When a (111) slab of samarium metal (Fm-3m, No. 225) (outermost layer Sm, subsurface Sm) is calculated with r²SCAN, the surface energy is 0.9 J/m².
We ran r²SCAN on the (0001) surface of SrAg4Sb2 (R-3m) (ending in Ag over Ag and Sb) and found that its surface energy is 0.6 J/m².
When a (110) slab of Cd4OS3 (Pmn21, No. 31) (outermost layer CdO, subsurface Cd) is calculated with r²SCAN, the surface energy is 0.5 J/m².
We ran r²SCAN on a (100) slab of ordered CoGa0.75Al0.25 (P4/mmm, No. 123) (outermost layer half a layer of Co, subsurface Ga3Al) and found that its surface energy is 2.5 J/m².